Calculated properties

r2SCAN+rVV10 on rescaled rev-vdW-DF2 geometries gives Br substituting for one Rh atom at a depth of 4.3 Å in Rh(111) (remark: the same calculation in rev-vdW-DF2 missed its lab check on pure metals; the slab may have a lower magnetic state) a substitution energy (Br taken from gaseous HBr minus ½ H2, Rh returned to solid Rh) of 3.44 eV.

RPBE on rescaled rev-vdW-DF2 geometries predicts that a single Mo-for-Cu substitution in the uppermost atomic plane of Cu(100) (remark: the same calculation in rev-vdW-DF2 missed its lab check on pure metals; magnetic, but relaxed without spin) has a substitution energy (Mo taken from solid Mo, Cu returned to solid Cu) of 2.61 eV and a segregation energy (from the like site 5.4 Å deep, negative if this site is favored) of 0.92 eV.

rev-vdW-DF2 gives substitutional Mo (Ru site, 2.2 Å deep) in Ru/Si-terminated RuSi(110) (CsCl prototype) (remark: this method missed its lab check on pure metals) a substitution energy (Mo taken from solid Mo, Ru returned to solid Ru) of 1.41 eV and a segregation energy (from the like site 4.2 Å deep, negative if this site is favored) of 0.31 eV.

rev-vdW-DF2 gives a substitutional F atom in the topmost atomic layer of the stepped Ru(10-15) surface (structural relaxation displaces fluorine from the site) (remark: this method missed its lab check on pure metals) a substitution energy (F taken from gaseous HF minus ½ H2, Ru returned to solid Ru) of -0.32 eV and a segregation energy (from the like site 3.9 Å deep, negative if this site is favored) of -4.75 eV.

rev-vdW-DF2 predicts that the Al<sub>3</sub>Sc(111) slab with one Ag atom substituted at the Sc site 4.9 Å below its Al/Sc-terminated surface (remark: this method missed its lab check on pure metals) has a substitution energy (Ag taken from solid Ag, Sc returned to solid Sc) of 2.70 eV.

rev-vdW-DF2 gives a single O_Si defect 0.5 Å beneath the Si-terminated t-MoSi<sub>2</sub>(112) surface (oxygen relaxes away from the ideal site) (remark: this method missed its lab check on pure metals) a substitution energy (O taken from gaseous H2O minus H2, Si returned to solid Si) of 0.31 eV and a segregation energy (from the like site 4.4 Å deep, negative if this site is favored) of -3.10 eV.

BEEF-vdW on rescaled rev-vdW-DF2 geometries predicts that Sn in place of one Si atom in the top plane of the Si-terminated Mo3Si(110) surface (remark: the same calculation in rev-vdW-DF2 missed its lab check on pure metals) has a substitution energy (Sn taken from solid α-Sn, Si returned to solid Si) of 0.15 eV and a segregation energy (from the like site 3.2 Å deep, negative if this site is favored) of -1.66 eV.

RPBE on rescaled rev-vdW-DF2 geometries predicts that W in place of one Mo atom in the top plane of the stepped Mo(321) surface (remark: the same calculation in rev-vdW-DF2 missed its lab check on pure metals) has a substitution energy (W taken from solid W, Mo returned to solid Mo) of 0.34 eV and a segregation energy (from the like site 4.0 Å deep, negative if this site is favored) of 0.33 eV.

RPBE on rescaled rev-vdW-DF2 geometries predicts that a single N-for-Ni substitution 0.5 Å under the mixed Ni–Si termination of NiSi(111) (N relaxes to an off-site position, axes chosen so that b < a < c) (remark: the same calculation in rev-vdW-DF2 missed its lab check on pure metals) has a substitution energy (N taken from gaseous NH3 minus 3/2 H2, Ni returned to ferromagnetic solid Ni) of 1.10 eV and a segregation energy (from the like site 4.0 Å deep, negative if this site is favored) of -1.75 eV.

BEEF-vdW on rescaled rev-vdW-DF2 geometries predicts that Mn substituting for one Ir atom at a depth of 2.2 Å in Ir(111) (remark: the same calculation in rev-vdW-DF2 missed its lab check on pure metals) has a substitution energy (Mn taken from a free Mn atom, Ir returned to solid Ir) of -4.30 eV and a segregation energy (from the like site 4.4 Å deep, negative if this site is favored) of -0.34 eV.

RPBE on r2SCAN geometries predicts that Si_Ta substitutional defect in amorphous Ru<sub>37</sub>Ta<sub>37</sub>N<sub>26</sub> (averaged over the different sites) (remark: not checked against measurements; a learned potential made the glass; only 2 sites gave a value) has a substitution energy (against bulk Si and bulk Ta) of 1.46 eV.

RPBE on rescaled rev-vdW-DF2 geometries gives the RuAl(110) slab with one I atom substituted at the Ru site 4.2 Å below its Al/Ru-terminated surface (remark: the same calculation in rev-vdW-DF2 missed its lab check on pure metals) a substitution energy (I taken from gaseous HI minus ½ H2, Ru returned to solid Ru) of 4.35 eV.